•N≡Ga3 dangling bond with an added H, near the interface of Si3N4 on polar-face GaN, 1.1 Å from the Si3N4/N-face GaN(000-1) interface (interface 2), on the GaN side by HSE06 (remark: one site in one model; a lower structure may be missing; not checked against measurements) → H passivation (binding) energy vs. interstitial H at 4.9 Å depth in GaN, EF − E_VBM = 0 in GaN, positive if bound 1.19 eV, dissociation energy to interstitial H 4.9 Å inside the GaN, Fermi level at the middle of the GaN band gap 2.55 eV, H binding energy, interstitial reference 4.9 Å into the GaN (positive = bound), n-type limit with EF at the GaN CBM 2.55 eV